Within PBEsol, neutral antisite gallium on the aluminum sublattice in Al₂Ga₂GeO₈ (space group C2/m, No. 12) (26-atom host supercell, chemical potentials taken from the elemental phases) is found to have a defect formation energy of 3.0 eV.
Within SevenNet-0 (machine-learned potential), a neutral indium vacancy (next to 3 As and 1 Sb) in In₃AsSb₂ (space group P3m1, No. 156) (24-atom host supercell, chemical potentials taken from the elemental phases) is found to have a defect formation energy of 1.8 eV.
Within MACE-MPA-0 (machine-learned potential), a neutral Cl-on-Ca antisite in CaCH2O3Cl (space group C2/m) (32-atom cell, from the pure elements) is found to have a defect formation energy of 9.4 eV.
Within r²SCAN+rVV10, a neutral sulfur vacancy (next to 6 Cd) in Cd₄PbS₅ (space group C2/m, No. 12) (30-atom host supercell, chemical potentials taken from the elemental phases) is found to have a defect formation energy of 3.6 eV.
A neutral native oxygen interstitial in β′-molybdenum trioxide (Mo-rich limit, 32-atom supercell) was studied in PBEsol, where its defect formation energy equals 4.1 eV.
Within r²SCAN+rVV10+SOC, a neutral Hg-on-Zn antisite in MgHgZnTe3 (space group P3m1) (24-atom cell, from the pure elements) (remark: doubtful: it includes the strain energy of another functional's geometry) is found to have a defect formation energy of 0.6 eV.
Within PET-MAD-S 1.6 (machine-learned potential), a neutral barium vacancy in Pd₂BaAs₂ (space group P2/m, No. 10) (30-atom host supercell, chemical potentials taken from the elemental phases) is found to have a defect formation energy of 4.2 eV.
Within PBEsol, a neutral aluminum vacancy (site 2 of 2) in Al₃MgB₈ (space group P6/mmm, No. 191) (48-atom host supercell, chemical potentials taken from the elemental phases) (remark: doubtful: it includes the strain energy of another functional's geometry) is found to have a defect formation energy of 0.4 eV.
Within MACE-MPA-0+D3(BJ) (machine-learned potential), a neutral sulfur vacancy (next to 3 Sn) in SnHfS₄ (space group P3̄m1, No. 164) (24-atom host supercell, chemical potentials taken from the elemental phases) is found to have a defect formation energy of 1.9 eV.
A neutral carbon vacancy (next to 3 Ti and 3 Zr) in Ti₂ZrC₃ (space group P3̄m1, No. 164) (24-atom host supercell, chemical potentials taken from the elemental phases) was studied in r²SCAN, where its defect formation energy equals 1.3 eV.
A neutral niobium vacancy in SnNbS₄ (space group P3m1, No. 156) (24-atom host supercell, chemical potentials taken from the elemental phases) was studied in LDA (remark: doubtful: it includes the strain energy of another functional's geometry), where its defect formation energy equals 4.8 eV.
Within PBEsol, neutral antisite hafnium on the zirconium sublattice in a sheet of ZrHfS₄ (36-atom host supercell, chemical potentials taken from the elemental phases) is found to have a defect formation energy of -0.1 eV.
A neutral titanium vacancy in TiAl₃ (titanium trialuminide) (space group Cmmm, No. 65) (Ti-rich limit, 36-atom supercell) was studied in PBEsol, where its defect formation energy equals 1.8 eV.
A neutral Se-on-Mo antisite (next to 6 Te) in MoSeTe (space group P-6m2) (24-atom cell, from the pure elements) was studied in SevenNet-0 (machine-learned potential) (remark: doubtful: it includes the strain energy of another functional's geometry), where its defect formation energy equals 1.6 eV.
A neutral Mo interstitial in MoReS2Se2 (space group P1) (24-atom cell, from the pure elements) was studied in PET-MAD-S 1.6 (machine-learned potential) (remark: doubtful: it includes the strain energy of another functional's geometry), where its defect formation energy equals 2.4 eV.
Within PBE, a neutral selenium vacancy (next to 3 Hf) in ZrHfSe₄ (space group P3̄m1, No. 164) (24-atom host supercell, chemical potentials taken from the elemental phases) (remark: doubtful: it includes the strain energy of another functional's geometry) is found to have a defect formation energy of 3.6 eV.
A neutral nitrogen vacancy in In₂NP (space group R3m, No. 160) (28-atom host supercell, chemical potentials taken from the elemental phases) was studied in MACE-MPA-0 (machine-learned potential), where its defect formation energy equals 0.3 eV.
Within MACE-MPA-0 (machine-learned potential), a neutral gallium vacancy in alpha-gallium oxide (O-rich limit, 40-atom supercell) is found to have a defect formation energy of 4.1 eV.
Within PBEsol+D3, a neutral O vacancy (site 3 of 4) in GeSi3O8 (space group Pmmm) (36-atom cell, from the pure elements) (remark: doubtful: it includes the strain energy of another functional's geometry) is found to have a defect formation energy of 5.0 eV.
A neutral Mo vacancy in WMoSTe3 (space group P3m1) (24-atom cell, from the pure elements) was studied in r²SCAN (remark: doubtful: it includes the strain energy of another functional's geometry), where its defect formation energy equals 3.9 eV.
Within MACE-MPA-0 (machine-learned potential), a neutral O vacancy (site 1 of 3) in BaSr4O5 (space group Immm) (30-atom cell, from the pure elements) is found to have a defect formation energy of 5.5 eV.
A neutral Ti vacancy in TiN (space group I4/mmm) (under +0.75% of biaxial strain in the (001) plane, 54-atom cell, Ti-rich) was studied in PBEsol, where its defect formation energy equals 3.6 eV.
A neutral Si vacancy (site 1 of 3) in Ge3Si3C2 (space group P3m1) (32-atom cell, from the pure elements) was studied in PET-OMat-S (machine-learned potential), where its defect formation energy equals 2.2 eV.
A neutral As vacancy (next to 4 Ga) in InGa3As4 (space group Amm2) (32-atom cell, from the pure elements) was studied in PBE, where its defect formation energy equals 3.1 eV.